Simulation summary

TPSS predicts that La2RuTiO6 (space group P4/mmm) has a density of states within about 0.2 eV of the Fermi energy of 0.285 states/eV per atom.
WC predicts that Au2 Pd6 W1 (space group C2/m, #12) has a density of states within about 0.2 eV of the Fermi energy of 0.775 states/eV per atom.
DFT-PBEsol gives Ag1 Ni5 Se1 (space group P4/mmm, #123) (on the lattice of Pd5AgSe) a density of states within about 0.2 eV of the Fermi energy of 1.649 states/eV per atom.
DFT-PBEsol predicts that Mn1 Ru3 Ta2 (space group P4/mmm, #123) has a density of states within about 0.2 eV of the Fermi energy of 0.524 states/eV per atom, a spin polarization around the Fermi energy of 15.98 %, a highest spin magnetic moment among all atomic sites of 3.566 μ_B, a magnetocrystalline anisotropy energy E_MCA (positive favors an easy axis) of 0.107 meV/atom, a magneto-crystalline anisotropy energy (MAE) per volume (positive values favour an easy axis) of 1.153 MJ/m³ and an orbital magnetic moment μ_L of the most magnetic species of 0.027 μ_B.
DFT-r2SCAN predicts that Os6BSi2 (space group P-62m) (on the lattice of Fe6BSi2) has a density of states within about 0.2 eV of the Fermi energy of 0.592 states/eV per atom, a c11 of 781.6 GPa, a c12 of 694.8 GPa, a c13 of 781.8 GPa, a c33 of 344.6 GPa and a c44 of 350.2 GPa.
DFT-r2SCAN gives Nb8Fe (space group Fmmm) (at 4 GPa) a density of states within about 0.2 eV of the Fermi energy of 0.948 states/eV per atom.
DFT-r2SCAN predicts that Al6 Co1 La1 (space group P4/mmm, #123) has a density of states within about 0.2 eV of the Fermi energy of 0.395 states/eV per atom, a polycrystalline shear modulus in the Voigt-Reuss-Hill approximation of 56.92 GPa, a Hill Young's modulus E_H of 141.4 GPa, a c11 of 163.1 GPa, a c12 of 50.45 GPa and a c13 of 57.18 GPa.
HISS predicts that Ca2 Se3 Y1 (space group P-3m1, #164) has a density of states within about 0.2 eV of the Fermi energy of 0.214 states/eV per atom, a polycrystalline shear modulus in the Voigt-Reuss-Hill approximation of 41.46 GPa, a Hill Young's modulus E_H of 101.8 GPa, a c11 of 114.9 GPa, a c12 of 30.79 GPa and a c13 of 40.75 GPa.
DFT-PBEsol gives Bi1 In1 S2 (space group C2/m, #12) (at 3 GPa) a density of states within about 0.2 eV of the Fermi energy of 0.130 states/eV per atom.
DFT-HSE06 gives PTeSe3 (space group P21/m) (at 6 GPa) (remark: doubtful) a density of states within about 0.2 eV of the Fermi energy of 0.293 states/eV per atom.
DFT-PBEsol predicts that Ba1 Pd2 Sb2 (space group I4/mmm, #139) has a density of states within about 0.2 eV of the Fermi energy of 0.409 states/eV per atom.
SG4 predicts that Co1 V2 (space group I4/mcm, #140) (on the lattice of Nb2Co) has a density of states within about 0.2 eV of the Fermi energy of 1.542 states/eV per atom.